First-principles data

Q: What does r2SCAN+rVV10 give for monoclinic Ag$_2$CdSiTe$_2$Se$_2$(101) surface [C2, monoclinic]?
A: The specific surface energy is 0.41 J/m2.

Task: estimate the r2SCAN meta-GGA result for the (111) surface of BaNd2ZnO5 [I4/mcm].
Answer: specific surface energy 1.15 J/m2

Q: What does r2SCAN+rVV10 give for the (011) surface of La2OSe2 [P21/c]?
A: The specific surface energy is 0.73 J/m2.

Task: estimate the r2SCAN meta-GGA result for the (100) surface of Sc5Co2 [C2/c] (no spin).
Answer: specific surface energy 1.40 J/m2

Q: What does r2SCAN meta-GGA give for orthorhombic Sc$_6$Ni$_2$In(110) surface [Immm, orthorhombic] (no spin)?
A: The specific surface energy is 1.37 J/m2.

Task: estimate the r2SCAN meta-GGA result for CaF2-type cobalt disilicide(111) surface (no spin).
Answer: specific surface energy 1.67 J/m2

Q: What does r2SCAN meta-GGA give for triclinic La$_7$Ta$_3$W$_4$O$_{30}$(011) surface [P$\bar{1}$, triclinic]?
A: The specific surface energy is 0.61 J/m2.

Q: What does r2SCAN meta-GGA give for the (031) surface of Cu2MnS3 [Fdd2]?
A: The specific surface energy is 0.53 J/m2.

Task: estimate the r2SCAN meta-GGA result for monoclinic YSbSe$_3$(001) surface [P2$_1$/m, monoclinic].
Answer: specific surface energy 0.04 J/m2

Task: estimate the r2SCAN+rVV10 result for the (010) surface of As16S17 [P2].
Answer: specific surface energy 0.17 J/m2

Q: What does r2SCAN+rVV10 give for ordered inverse spinel zinc orthotitanate(100) surface?
A: The specific surface energy is 1.49 J/m2.

Task: estimate the r2SCAN meta-GGA result for the (10-12) surface of Sc5Ge3 [P63/mcm].
Answer: specific surface energy 1.36 J/m2

Task: estimate the r2SCAN meta-GGA result for cubic NaSrB$_{12}$(100) surface [Fm$\bar{3}$m, cubic].
Answer: specific surface energy 2.19 J/m2

Task: estimate the r2SCAN meta-GGA result for trigonal K$_3$I$_2$Br(10$\bar{1}$2) surface [P$\bar{3}$m1, trigonal].
Answer: specific surface energy 0.11 J/m2

Task: estimate the r2SCAN meta-GGA result for monoclinic Ag$_5$SbS$_4$(110) surface [Cc, monoclinic].
Answer: specific surface energy 0.37 J/m2

Task: estimate the r2SCAN meta-GGA result for orthorhombic MgGa$_2$GeN$_4$(100) surface [Pmn2$_1$, orthorhombic].
Answer: specific surface energy 1.94 J/m2

Q: What does r2SCAN meta-GGA give for the (01-13) surface of Sc3Sb2Se [P-3m1]?
A: The specific surface energy is 0.65 J/m2.

Q: What does r2SCAN meta-GGA give for monoclinic LuCd$_4$O(BO$_3$)$_3$(001) surface [Cm, monoclinic]?
A: The specific surface energy is 0.92 J/m2.

Q: What does r2SCAN meta-GGA give for orthorhombic MgCd$_3$Te$_4$(100) surface [Amm2, orthorhombic]?
A: The specific surface energy is 0.30 J/m2.

Q: What does r2SCAN meta-GGA give for tetragonal Hg$_2$SnSiAs$_4$(211) surface [I$\bar{4}$, tetragonal]?
A: The specific surface energy is 0.50 J/m2.

Task: estimate the r2SCAN meta-GGA result for the (031) surface of PrAgZn [Imm2].
Answer: specific surface energy 1.04 J/m2

Task: estimate the r2SCAN meta-GGA result for trigonal Zn$_4$Ta$_2$O$_9$(10$\bar{1}$2) surface [P$\bar{3}$c1, trigonal].
Answer: specific surface energy 0.96 J/m2

Q: What does r2SCAN+rVV10 give for orthorhombic LiCaAs(210) surface [Pnma, orthorhombic]?
A: The specific surface energy is 0.92 J/m2.

Q: What does r2SCAN meta-GGA give for the (20-1) surface of Ca11Al14O32 [C2] (remark: may be polar)?
A: The specific surface energy is 1.30 J/m2.

Q: What does r2SCAN meta-GGA give for cubic Ni$_6$ZnSb(331) surface [Fm$\bar{3}$m, cubic]?
A: The specific surface energy is 1.86 J/m2.

Task: estimate the r2SCAN+rVV10 result for tetragonal Li$_2$ZnSnTe$_4$(001) surface [I$\bar{4}$2m, tetragonal].
Answer: specific surface energy 0.42 J/m2

Q: What does r2SCAN meta-GGA give for tetragonal MgCdSi$_2$P$_4$(102) surface [I$\bar{4}$, tetragonal]?
A: The specific surface energy is 0.88 J/m2.

Q: What does r2SCAN meta-GGA give for the (100) surface of CdBeSi2N4 [I-4]?
A: The specific surface energy is 2.33 J/m2.

Task: estimate the r2SCAN meta-GGA result for trigonal Ba$_4$Ta$_2$O$_9$(11$\bar{2}$0) surface [P321, trigonal].
Answer: specific surface energy 0.79 J/m2

Q: What does r2SCAN meta-GGA give for the (0001) surface of Bi6SnO12 [R-3]?
A: The specific surface energy is 0.41 J/m2.

Q: What does r2SCAN meta-GGA give for tetragonal Sr$_2$MnZn$_2$As$_2$O$_2$(105) surface [I4/mmm, tetragonal]?
A: The specific surface energy is 0.69 J/m2.

Task: estimate the r2SCAN+rVV10 result for tetragonal YPd$_5$Al$_2$(114) surface [I4/mmm, tetragonal].
Answer: specific surface energy 1.84 J/m2